crystal	space group	case	method	remark	result
clean (-111)-oriented monoclinic ZrO2 surface	-	O atom (bonded to C and Si, and to Zr of the surface) of intact adsorbed SiMe3(OMe), surface coverage 0.75 nm⁻²	r2SCAN+rVV10	at best metastable, as a reacted form is lower	oxygen–carbon bond length 1.45 Å; oxygen–silicon bond length 1.70 Å; adsorbate–substrate bond distance d(O–Zr) 2.38 Å; z coordinate relative to the highest non-hydrogen atom of the slab without adsorbate 1.3 Å
In-Ga-Zn oxide (amorphous, 1:2:1 metal atomic ratio)	-	Ga atom (neighbours O at 1.92, 1.93, 1.98 and 2.06 Å; H at 1.66 Å; nearest metal Zn at 2.88 Å; 1.66 Å from the defect) at an O vacancy holding one H (charge +1; as H on metal; the missing O was bonded to 1 In, 1 Ga and 1 Zn; nearest metals Zn at 2.0 Å, Ga at 2.0 Å, In at 2.9 Å, Ga at 3.1 Å and Ga at 3.2 Å)	HSE06 on r2SCAN geometries	such values missed their lab check; a learned potential made the glass	⁷¹Ga NMR quadrupolar coupling parameter C_Q -10.5 MHz; electric field gradient asymmetry parameter 0.36
Cu diffusion along the Σ5 twist grain boundary on the (001) plane of fcc Al	-	-	PBEsol	the same calculation in r2SCAN missed its lab check	Em^[310] (Cu interstitial/interstitialcy) 0.61 eV
hexagonal La2O3	P-3m1, no. 164	N on the O site neighboring F on the O site, charge -1, spin 1/2, on the O site with 6 La at a mean 2.73 Å and the O site with 4 La at a mean 2.39 Å, about Cs symmetry, nucleus: La with 6 O at 2.37 to 2.97 Å and 1 N at 2.40 Å, 3.82 Å from the atom with the most spin	PBEsol on HSE06 geometries	hardly checked against measurements for such a metal; this charge is never the stable one; the defect's images may have set the spin's place; the orbital term is left out, and may be large; the isotropic part lacks core polarization	¹³⁹La isotropic hyperfine coupling constant 1.55 MHz; anisotropic HF constant b of ¹³⁹La (defined by A∥ = a + 2b) 5.39 MHz
reaction Al(dmap)* → Al* + dmap* on Al-terminated Ni2Al3(10-11)	-	dmap: 1-dimethylamino-2-propoxide	rev-vdW-DF2	this method puts whole depositions too far uphill	reaction energy relative to isolated adsorbed species, without coadsorbate interactions -0.38 eV
Mg3 Pt1	P63cm, no. 185	at the r2SCAN equilibrium geometry	PBEsol + Boltzmann transport with a constant mean free path	the same calculation in r2SCAN missed its lab check; may not be converged	apparent carrier concentration from the magnitude of the mean Hall coefficient at 295 K 13.0 ×10²² cm⁻³; Hall mobility per nm of mean free path at 295 K 0.351 cm²/Vs
wurtzite ZnS with Mg on 16.7% of the cation sites	-	stress-free, one quasi-random Zn40Mg8S48 cell, single domain	LDA	not checked against measurements	elastic constant C11 126 GPa; elastic constant C12 63 GPa; elastic constant C13 51 GPa; elastic constant C33 146 GPa; elastic constant C44 27 GPa
gas-phase dissociative electron attachment e⁻ + SiCpCl3 → SiCpCl2 + Cl⁻	-	-	CCSD(T)//ωB97X-D3(BJ)	not checked against measurements	thermochemical threshold at 0 K 1.25 eV
OH-terminated m-HfO2(-111) (terminal OH: 2.3 nm⁻², bridging OH: 2.3 nm⁻²)	-	surface O atom (bonded to 3 Hf, and to Hf of the adsorbate; 1.1 Å below the adsorbate-free surface's top heavy atom) beside the adsorbed product of the step O-Hf(C5H5)(NMe2)2* + O → O-Hf(C5H5)(NMe2)(NMeCH2)* + OH (earlier: HfCp(NMe2)3 binds at O-H and loses NMe2 as HNMe2), surface coverage 0.76 nm⁻²	PBEsol ΔSCF on r2SCAN+rVV10 geometries	its lab check passed, but had no case like this; the product may have lower forms	O 1s core ionization energy (relative to the vacuum level of the surface with no adsorbate, calibrated using one experimental peak) 535.23 eV; ΔEB(O 1s) relative to the substrate line -0.12 eV
Pt(111) (clean surface)	-	ordered monolayer of the carboxylic acid C13H10O2 (R-COOH → RCOO* + ½ H2, R = biphenyl-4-yl), grafting density 4.28 molecules/nm², 2 per simulation cell	r2SCAN+rVV10 on rev-vdW-DF2 geometries	not checked against measurements	reaction energy per molecule relative to the uncoated surface and gas-phase molecules (negative = favorable) -1.06 eV; Φ_bare 5.83 eV
In-Ga-Zn oxide (amorphous, 1:1:2 metal atomic ratio)	-	Zn atom (bonded to 4 O; 2.66 Å from the defect) at interstitial H (charge -1; as a hydroxyl; nearest metals Zn at 2.2 Å, In at 2.4 Å, Zn at 2.4 Å, Zn at 2.7 Å and Zn at 3.0 Å)	r²SCAN	not checked against measurements; a learned potential made the glass; it may ionize in a larger cell; metals trap two of the electrons, and in HSE06 such forms are almost never as stable as charge +1; without the cell's charged background, about 0.2 eV higher per unit of positive charge; with the core hole its sign may differ	Zn 1s BE shift (initial state only) vs. mean Zn BE of the defect-free film -0.24 eV; Zn 1s binding energy shift without final-state effects, relative to the same atom in the absence of the defect 0.05 eV
solid Ni(C9H21Si2)2 (C9H21Si2 has SMILES C[Si](C)(C)C=C[CH-][Si](C)(C)C)	-	molecular crystal, space group P-1	PBE0-D4//rev-vdW-DF2	the same calculation in rev-vdW-DF2 missed its lab check on differences between like compounds	sublimation energy at 0 K without ZPE 110.3 kJ/mol; molar enthalpy of sublimation at T = 298 K 107.2 kJ/mol; static sublimation energy (D4 dispersion term only) 131.7 kJ/mol
gaseous MnCp(CO)(PF3)⁺	-	cation of: carbonyl(cyclopentadienyl)(trifluorophosphine)manganese	ωB97M-V//ωB97X-D3(BJ)	a ground state's spin is unsure	multiplicity of the electronic ground state 4
HfZrO4	P-1	Re on Zr's site, an ordered alloy	r2SCAN with HSE06 band edges	-	zero-phonon transition energy for hole capture by the q = 0 defect 2.99 eV; E_rel (h⁺ capture at q = 0) 1.32 eV; ⟨ħω⟩ (h⁺ capture, initial q = 0) 51 meV; Huang–Rhys factor (lower bound) for hole capture in the 0 charge state 25.6; ΔEb (classical, nonradiative hole capture, q = 0) 0.54 eV; emission FWHM at 300 K for hole capture in charge state 0 0.70 eV
C	Fd-3m, no. 227	single vacancy neighboring a substitutional O atom, total spin moment of 2 μB in the 0 charge state and 3 μB in the -1 charge state	DD-r2SCAN	the spin is unsure; other motions may carry the capture; the carrier changes its orbital on the way; such barriers missed their lab check, and real ones can be far lower	Marcus barrier for electron capture in charge state 0 0.43 eV; non-radiative hole-capture barrier by Marcus theory, starting from charge state -1 0.58 eV
aqueous oxidation of the Si-P bond of SiH2(OH)-PH2 (a cluster model of phosphorus-doped silicon) by H2SO5	-	stepwise oxidation by 1 molar preassociated etchant with 3 added explicit waters	ωB97M-V/SMD//B3LYP-D4	this method missed its lab check	G(reactant complex) − G(separated reactants) at 25 °C 17.9 kJ/mol; Gibbs energy of the first transition state relative to the separated reactants (P-O forms, O-O breaks and H transfer, 25 °C) 88.7 kJ/mol; Gibbs energy of the first intermediate relative to the separated reactants (with the bond whole after the oxidant has split, 25 °C) -311.0 kJ/mol; Gibbs energy of the second intermediate relative to the separated reactants (with the bond whole after the oxidant has split, 25 °C) -323.1 kJ/mol; relative Gibbs energy of TS3 at 25 °C (Si-O bond formation and H transfer, separated reactants = 0) -310.4 kJ/mol; Gibbs energy of the third intermediate relative to the separated reactants (adduct after the oxidant has split, 25 °C) -345.2 kJ/mol
low-cristobalite SiO2(101) (single-silanol coverage: 4.9 nm⁻²)	-	band of the O-H stretch of weakly hydrogen-bonded OH bonded to Si (one mode per cell) at the reacting site before the step La-O-H* + Hf(NMe2)4 → La-O-Hf(NMe2)3* + HNMe2 (earlier: LaCp3 binds at O-H and loses Cp as CpH, then H2O replaces the grafted group's Cp with OH, releasing CpH (twice)), cell area 1.6 nm²	rev-vdW-DF2	not checked against measurements; other bonds also changed, which the equation doesn't show	IIR per cell (E ⊥ surface) 13 km/mol
zincblende GaP	-	Cu on the Ga site, charge -1, spin 1/2, about C1 symmetry, nucleus: P with 1 Cu at 2.29 Å and 3 Ga at 2.33 to 2.36 Å, 2.29 Å from the atom with the most spin	r2SCAN on HSE06 geometries	the isotropic part lacks core polarization	isotropic ³¹P hyperfine coupling constant 104 MHz; ³¹P dipolar HFC A_dip (A∥ = A_iso + 2A_dip) 35.3 MHz
In-Ga-Zn oxide (amorphous, 3:1:2 metal atomic ratio)	-	O atom (of those within 4 Å) whose 1s level changes most at an O vacancy (charge +2)	LAK with a full core hole on r2SCAN geometries	such values missed their lab check; a learned potential made the glass; some sites aren't minima in HSE06; some sites include a lasting rearrangement of the glass	O K-edge absorption onset shift relative to the same atom without the defect, maximum over 29 sites 0.58 eV; SD (1σ) of the shift in O K-edge XANES onset energy over 29 sites 0.45 eV; O K-edge XANES onset-energy shift relative to the defect-free host at the same atom, averaged over the 6 sites coordinated by 2 In, 1 Ga and 1 Zn -0.15 eV; average defect-induced shift in the oxygen K-edge absorption onset over the 5 sites with 2 In and 2 Zn bonded neighbours, each referenced to the same atom without the defect -0.16 eV; O K-edge XAS onset shift versus the same atom in the defect-free cell, averaged over 3 sites with 3 In neighbours -0.37 eV; O K-edge XANES onset-energy shift relative to the defect-free host at the same atom, averaged over the 3 sites coordinated by 1 In, 1 Ga and 1 Zn -0.38 eV
HCOOH* decomposition to CHOH* + O* over Ir(211) in the presence of coadsorbed ethylcyclopentadienyl (EtCp) at 1.6 nm⁻²	-	surface cell area 1.82 nm²	harmonic transition-state theory on r2SCAN+rVV10//rev-vdW-DF2	the same calculation in rev-vdW-DF2 missed its lab check on clean surfaces' barriers	log10 of the forward rate coefficient in s⁻¹ at 200 °C 5.2; log10 of the forward rate coefficient in s⁻¹ at 300 °C 6.5; log10 of the forward rate coefficient in s⁻¹ at 400 °C 7.3; log₁₀(k_−1/s⁻¹), reverse step, per site with θ = 1 for each reacting adsorbate, T = 300 °C 0.0
Zr on W's site in amorphous W36Si14N50	-	mean over sites	RPBE on r2SCAN geometries	not checked against measurements; a learned potential made the glass; sites were chosen for an easy hop of the host's atom	energy barrier for hopping into an adjacent W vacancy 1.23 eV
a-Si3N4 with coverages of 4.3 nm⁻² for F and 4.3 nm⁻² for NH	-	etch step H(g) → H (on the site's neighbour N), with the surface's Si-N parted (the first reaction of H• near the Si-N back bond of (*N)2SiF2; once the site has reacted with 1 HF), near the site: one N that starts bonded to Si at 1.72, Si at 1.74 and Si at 1.77 Å, 1.16 nm² cell	HSE06-D3(BJ)//r2SCAN+rVV10	not checked against measurements; its edge-sharing tetrahedra may be unusually reactive; one patch of a glass that a learned potential made; one site of one small amorphous model; the surface is metastable, as it has a lower form	reaction energy from separated reactants to product -0.20 eV
isolated Cu adatom on Fe(100)	-	-	transition-state theory on r2SCAN+rVV10 with RPBE's prefactor	this method missed its lab check on barriers; the prefactor is assumed, and may be tenfold off	adatom-surface atom exchange rate per path at 25 °C 0.023 s⁻¹; adatom-surface atom exchange rate per path at 100 °C 15 s⁻¹; adatom-surface atom exchange rate per path at 250 °C 26000 s⁻¹; adatom-surface atom exchange rate per path at 400 °C 1.6e+06 s⁻¹
C96H54 model of a-C:H at 36 at% H	-	reaction C=C + HCl → C(Cl)-CH of one molecule with one C=C bond, at one 1.34 Å bond picked for a low transition state, with the attacked C bonded to 3 C, and the double bond's other C to 1 H and 2 C at angles of 119° and 126° to the bond	PBE0-D3(BJ) on r2SCAN+rVV10 geometries	not checked against measurements; the glass is a bond-switching model	relative energy ΔE of the reactant complex (free gas + empty glass = 0) -0.21 eV